Calculated properties

Crystal	Symmetry	System	Theory	Remark	Result
BiLa2O2	I4/mmm	magnesium substitutional on bismuth, 11.1% Mg	HSE	doubtful: the k-mesh, or the interpolation on it, may be too coarse	D(E) averaged from about 0.4 eV below to about 0.4 eV above E_F 0.129 states/eV per atom
Ag2HgSnS3Te	Cm	(010) surface, 16.3 Å film	GGA-PBEsol	-	E_vac − E_VBM 5.75 eV
CrPd3Au	C2/c	(001) surface, 9.0 Å film	r²SCAN	not the ground state	E_vac − E_F 4.89 eV
Sn2SrGe2 (10-11)	P-3m1	10.6 Å film	HSE12s+SOC	-	E_vac − E_F 3.99 eV
TiInAgS3 (010)	Cmcm	15.1 Å film	HISS	-	E_vac − E_CBM 4.05 eV
Mo2WZrS8	P-6m2	chromium substitutional on molybdenum, 1 in 6	r²SCAN	-	D(E) averaged from about 0.4 eV below to about 0.4 eV above E_F 0.144 states/eV per atom
IrTaHf2 (110)	P4/mmm	9.2 Å film	LDA	-	E_vac − E_F 3.86 eV
Zn2WTi3	P4/mmm	gallium substitutional on zinc, 1 in 8	vdW-DF2	-	D(E) averaged from about 0.4 eV below to about 0.4 eV above E_F 0.870 states/eV per atom